1. Lu3C2(3 0 -1) surface (#12): DFT (r2SCAN) surface energy 1.17 J m-2
2. BiTi6S13Br (R3), (0001) surface: r2SCAN+rVV10 surface energy 0.10 J m-2
3. Ho3Pt(0 3 1) surface (#62): DFT (r2SCAN) surface energy 1.11 J m-2
4. Mn2Co8Pt10B (R-3m), (10-11) surface: DFT (r2SCAN) surface energy 1.68 J m-2
5. YBi3O6 (Ia-3), (111) surface: DFT (r2SCAN) surface energy 0.29 J m-2
6. VOsB4(0 0 1) surface (#51): DFT (r2SCAN) surface energy 2.84 J m-2
7. GaSiAs(0 1 0) surface (#31): DFT (r2SCAN) surface energy 0.72 J m-2
8. BeCdSn2As4(1 0 3) surface (#121): r2SCAN+rVV10 surface energy 0.90 J m-2
9. Ca2Pd2Ge(1 3 1) surface (#64): r2SCAN+rVV10 surface energy 1.11 J m-2
10. SrO(2 1 1) surface (#221): DFT (r2SCAN) (remark: perhaps lowered by a distortion) surface energy 0.51 J m-2
11. RhPdAuIn2 (P2/m), (001) surface: r2SCAN+rVV10 surface energy 1.18 J m-2
12. BaPbSe2 (C2/c), (111) surface: DFT (r2SCAN) surface energy 0.35 J m-2
13. CuSe(2 1 1) surface (#216): DFT (r2SCAN) surface energy 0.43 J m-2
14. SiH2S (Amm2), (031) surface: r2SCAN+rVV10 surface energy 0.14 J m-2
15. CaIrIn4(0 0 1) surface (#51): DFT (r2SCAN) surface energy 0.93 J m-2
16. MoO3(1 1 1) surface (#63): DFT (r2SCAN) (remark: perhaps lowered by a distortion) surface energy 0.36 J m-2
17. chalcopyrite BeSiAs2 (I-42d), (110) surface: r2SCAN+rVV10 surface energy 1.15 J m-2
18. Ga2GeTe2 (P-3m1), (10-13) surface: r2SCAN+rVV10 (remark: perhaps lowered by a distortion) surface energy 0.74 J m-2
19. Na2CaRu4P4 (I4/mmm), (001) surface: DFT (r2SCAN) surface energy 0.30 J m-2
20. Ca12Hf5GeO24 (P2/m), (10-3) surface: DFT (r2SCAN) surface energy 1.26 J m-2
21. CdIn2Zr2S8(1 2 1) surface (#44): DFT (r2SCAN) surface energy 0.42 J m-2
22. CrAsO3(0 0 1) surface (#62): r2SCAN+U surface energy 0.42 J m-2
23. Sc3Si2S (Pmmn), (001) surface: DFT (r2SCAN) surface energy 0.58 J m-2
24. TaNb3N5(1 0 -3) surface (#8): DFT (PBEsol) surface energy 1.56 J m-2
25. CaPdAl6 (P4/mmm), (100) surface: DFT (r2SCAN) surface energy 1.17 J m-2
26. Co2FeN3 (Imm2), (101) surface: DFT (r2SCAN) surface energy 1.35 J m-2
27. TlBiS2 (P63/mmc), (10-13) surface: DFT (r2SCAN) surface energy 0.26 J m-2
28. alpha-cristobalite SiO2 (P41212), (111) surface: DFT (r2SCAN) (remark: perhaps lowered by a distortion) surface energy 2.07 J m-2 [measured: SiO2 (amorphous): mean surface energy 0.259 J/m² (296 K, surface in air, HF solution calorimetry)]
29. ScHfRu2(1 1 1) surface (#225): DFT (r2SCAN) surface energy 2.57 J m-2
30. CsNO3(12-32) surface (#160): r2SCAN+rVV10 surface energy 0.28 J m-2
31. Sr3Sc2Te2O12(21-31) surface (#148): DFT (r2SCAN) (remark: may be polar) surface energy 1.48 J m-2
32. NiHf(BO3)2 (R-3), (0001) surface: r2SCAN+U surface energy 1.05 J m-2